Computed values

At the HSEsol+SOC level, BaAsF (Cmcm) (-1% biaxial strain in the (001) plane) shows an average volume per atom of 23 Å³ per atom.
At the hybrid DFT (HSE06) level, Cs2KRbSeS (I212121) shows a ρ of 3.176 g/cc, a mean NN distance of 3.456 Å, an a-axis length of 8.067 Å, a b of 8.070 Å, a length of lattice vector c of 16.11 Å and an average distance d_avg from S to the 8 nearest atoms of 3.458 Å.
At the DFT (PBEsol) level, Y2AuZn (P4/mmm) (remark: without LO-TO splitting) shows a highest phonon wavenumber at q = 0 (without LO–TO splitting) of 172 cm⁻¹.
At the DFT (r2SCAN) level, SnPb5Si4Ge2 (Cm) shows an average volume per atom of 30 Å³ per atom.
According to hybrid DFT (HSE06), PbGe2 (C2/m) has a density of states N(E) averaged over approximately EF ± 0.4 eV of 0.204 states/eV per atom.
According to DFT (PBEsol), TaNb2C2 (P4/mbm, No. 127) has a bulk modulus K of 285 GPa.
Measurements on Pd (Fm-3m) find a plasma energy of 6.5 eV (crystalline, Drude range up to 0.16 eV, damping 0.16 eV, optical) and a plasma energy of 5.67 eV (from infrared Drude fit, optical). According to DFT (PBEsol), Pd (R-3m) has a density of states N(E) averaged over approximately EF ± 0.2 eV of 2.279 states/eV per atom, an intraband plasma frequency ωp (isotropic average) of 6.072 eV, an ab-plane unscreened plasma frequency of 6.560 eV, a ħω_p,c of 4.953 eV, an orientation-averaged ρλ product of 4.663 10⁻¹⁶ Ω m² and a ρ0λ within the basal plane of 3.951 10⁻¹⁶ Ω m².
According to r2SCAN+rVV10, YCuMnGe2 (I-4m2) (-1.5% uniaxial strain along [110]) has a density of states N(E) averaged over approximately EF ± 0.2 eV of 0.391 states/eV per atom, a spin polarisation in the vicinity of the Fermi level of -37.04 %, a largest single-site spin moment (m_max) of 3.609 μ_B, a strain energy Es of 1.755 meV/atom and a uniaxial stress σ (positive in tension) of -2.180 GPa.
According to PET-MAD-S 1.6 (machine-learned potential), Be3ZnS3Te (R3m, No. 160) has an average volume per atom of 18 Å³ per atom.
According to PET-OMat-S (machine-learned potential), LaAs2P (Pm) has a softest optical mode frequency at q = 0 (negative if unstable) of 66.45 cm⁻¹.
At the DFT (PBEsol) level, CsCl-type PdIn (remark: without LO-TO splitting) shows a highest phonon wavenumber at q = 0 (without LO–TO splitting) of 145 cm⁻¹.
At the DFT (LDA) level, SrMgGa2 (Fm-3m, No. 225) shows a softest optical mode frequency at q = 0 (negative if unstable) of 90.84 cm⁻¹.